{"formula": "V7Mo2", "sg": "No. 12", "case": "(1 0 0) slab, slab thickness = 13.5 Å", "xc": "PBEsol", "near-Fermi-level density of states (DOS, window half-width ≈ 0.2 eV) [states/eV per atom]": 1.336}
{"formula": "SrAuAg", "sg": "No. 62", "case": "(1 1 0) slab, slab thickness = 4.0 Å", "xc": "HSE06", "near-Fermi-level density of states (DOS, window half-width ≈ 0.2 eV) [states/eV per atom]": 0.213}
{"formula": "LaNi2SbN", "sg": "No. 63", "xc": "MGGAC", "near-Fermi-level density of states (DOS, window half-width ≈ 0.2 eV) [states/eV per atom]": 0.626}
{"formula": "SrCa2Zn2Si2", "sg": "No. 166", "case": "(11-20) slab, slab thickness = 4.2 Å", "xc": "HSE06", "near-Fermi-level density of states (DOS, window half-width ≈ 0.2 eV) [states/eV per atom]": 0.595}
{"formula": "Ru3Ir2Ni", "sg": "No. 156", "case": "(11-20) slab, slab thickness = 8.1 Å", "xc": "PBEsol", "near-Fermi-level density of states (DOS, window half-width ≈ 0.2 eV) [states/eV per atom]": 1.462}
{"formula": "Ba2IrPdIn4", "sg": "No. 38", "case": "(1 1 0) slab, slab thickness = 9.8 Å", "xc": "r²SCAN", "near-Fermi-level density of states (DOS, window half-width ≈ 0.2 eV) [states/eV per atom]": 0.564}
{"formula": "ScPdAu4", "sg": "C2/m", "xc": "r²SCAN", "near-Fermi-level density of states (DOS, window half-width ≈ 0.2 eV) [states/eV per atom]": 0.424}
{"formula": "MoCr8", "case": "(101) film, about 8 Å thick ({310} on the underlying cubic axes)", "xc": "HISS", "near-Fermi-level density of states (DOS, window half-width ≈ 0.2 eV) [states/eV per atom]": 0.530}
{"formula": "Ta2Mn", "sg": "I4/mmm", "xc": "LDA", "near-Fermi-level density of states (DOS, window half-width ≈ 0.2 eV) [states/eV per atom]": 0.407, "average v_F [10⁵ m/s]": 5.961}
{"formula": "YSc4", "sg": "I4/m", "case": "(110) surface, 20.7 Å film", "xc": "r²SCAN", "near-Fermi-level density of states (DOS, window half-width ≈ 0.2 eV) [states/eV per atom]": 1.828}
{"formula": "ScHfCoZn", "sg": "P4mm", "xc": "r²SCAN+rVV10", "near-Fermi-level density of states (DOS, window half-width ≈ 0.2 eV) [states/eV per atom]": 0.559, "average v_F [10⁵ m/s]": 3.507, "spin polarization near E_F [%]": 14.89, "highest spin moment of any atom [Bohr magnetons]": 1.441}
{"formula": "Ca3Ag2", "sg": "P4/mbm", "case": "(101) surface, 11.4 Å film", "xc": "r²SCAN", "near-Fermi-level density of states (DOS, window half-width ≈ 0.2 eV) [states/eV per atom]": 0.667}
{"formula": "MoAl", "sg": "No. 227", "case": "(1 1 0) slab, slab thickness = 4.4 Å", "xc": "r²SCAN+D3(BJ)-ATM", "near-Fermi-level density of states (DOS, window half-width ≈ 0.2 eV) [states/eV per atom]": 1.071}
{"formula": "IrCuZnGa", "sg": "I-4m2", "xc": "LDA+SOC", "near-Fermi-level density of states (DOS, window half-width ≈ 0.2 eV) [states/eV per atom]": 0.330, "average v_F [10⁵ m/s]": 6.666}
{"formula": "Ti4Co", "sg": "No. 87", "case": "(1 0 0) slab, slab thickness = 10.5 Å", "xc": "LDA", "near-Fermi-level density of states (DOS, window half-width ≈ 0.2 eV) [states/eV per atom]": 1.288}
{"formula": "CrB-type YGe", "xc": "r²SCAN+rVV10", "near-Fermi-level density of states (DOS, window half-width ≈ 0.2 eV) [states/eV per atom]": 0.449, "average v_F [10⁵ m/s]": 5.184}
{"formula": "CuAl4", "sg": "No. 166", "case": "(0001) slab, slab thickness = 11.1 Å", "xc": "PBEsol", "near-Fermi-level density of states (DOS, window half-width ≈ 0.2 eV) [states/eV per atom]": 0.367}
{"formula": "TaBSe", "sg": "R-3m", "xc": "LDA", "near-Fermi-level density of states (DOS, window half-width ≈ 0.2 eV) [states/eV per atom]": 0.204}
{"formula": "NbPdZn2", "sg": "P4/mmm", "case": "(110) surface, 8.1 Å film", "xc": "PBEsol", "remark": "doubtful", "near-Fermi-level density of states (DOS, window half-width ≈ 0.2 eV) [states/eV per atom]": 0.688}
{"formula": "FeRh4Si2", "sg": "No. 166", "case": "(10-11) slab, slab thickness = 3.5 Å", "xc": "PBEsol", "near-Fermi-level density of states (DOS, window half-width ≈ 0.2 eV) [states/eV per atom]": 0.743, "highest spin moment of any atom [Bohr magnetons]": 3.087}
{"formula": "Ca4Al2N", "sg": "No. 141", "case": "(1 1 0) slab, slab thickness = 5.1 Å", "xc": "PBEsol", "near-Fermi-level density of states (DOS, window half-width ≈ 0.2 eV) [states/eV per atom]": 0.706}
{"formula": "BaCoO2", "sg": "No. 152", "case": "(10-10) slab, slab thickness = 16.4 Å", "xc": "GAM", "near-Fermi-level density of states (DOS, window half-width ≈ 0.2 eV) [states/eV per atom]": 0.710, "spin polarization near E_F [%]": -100, "highest spin moment of any atom [Bohr magnetons]": 2.445}
{"formula": "RuIr2Si2", "sg": "No. 164", "xc": "OFR2", "near-Fermi-level density of states (DOS, window half-width ≈ 0.2 eV) [states/eV per atom]": 0.541}
{"formula": "ZrTaC2", "sg": "No. 129", "case": "(0 0 1) slab, slab thickness = 9.1 Å", "xc": "PBEsol", "near-Fermi-level density of states (DOS, window half-width ≈ 0.2 eV) [states/eV per atom]": 0.277}
{"formula": "Mg3Ga", "sg": "No. 221", "case": "(1 1 1) slab, slab thickness = 12.5 Å", "xc": "r²SCAN+SOC", "remark": "doubtful", "near-Fermi-level density of states (DOS, window half-width ≈ 0.2 eV) [states/eV per atom]": 0.372}
{"formula": "Fe4Pt3Ni", "sg": "No. 123", "case": "(1 1 0) slab, slab thickness = 5.6 Å", "xc": "HSE06", "near-Fermi-level density of states (DOS, window half-width ≈ 0.2 eV) [states/eV per atom]": 0.341, "spin polarization near E_F [%]": -27.54, "highest spin moment of any atom [Bohr magnetons]": 3.563}
{"formula": "Au2CuSn3", "sg": "No. 12", "case": "(1 0 0) slab, slab thickness = 13.0 Å", "xc": "PBEsol", "near-Fermi-level density of states (DOS, window half-width ≈ 0.2 eV) [states/eV per atom]": 0.387}
{"formula": "Sr3RhN3", "sg": "No. 176", "case": "(0001) slab, slab thickness = 5.3 Å", "xc": "r²SCAN+SOC", "near-Fermi-level density of states (DOS, window half-width ≈ 0.2 eV) [states/eV per atom]": 1.175}
{"formula": "Fe3Ga2", "sg": "No. 166", "case": "(10-11) slab, slab thickness = 13.5 Å", "xc": "BLYP", "near-Fermi-level density of states (DOS, window half-width ≈ 0.2 eV) [states/eV per atom]": 0.741, "spin polarization near E_F [%]": -29.36, "highest spin moment of any atom [Bohr magnetons]": 2.664}
{"formula": "Hf2NiGe2", "sg": "C2/m", "case": "(010) surface, 3.9 Å film", "xc": "HSE06", "near-Fermi-level density of states (DOS, window half-width ≈ 0.2 eV) [states/eV per atom]": 0.391}
{"formula": "Ir3Pt", "sg": "I4/mmm", "case": "(100) surface, 3.8 Å film", "xc": "vdW-DF2", "near-Fermi-level density of states (DOS, window half-width ≈ 0.2 eV) [states/eV per atom]": 1.880}
{"formula": "PtFeO2", "case": "(11-20) film, about 8 Å thick (on the ordered crystal's own axes), with Cr for the outermost Fe", "xc": "vdW-DF2", "near-Fermi-level density of states (DOS, window half-width ≈ 0.2 eV) [states/eV per atom]": 0.707, "spin polarization near E_F [%]": -34.46, "highest spin moment of any atom [Bohr magnetons]": 2.657}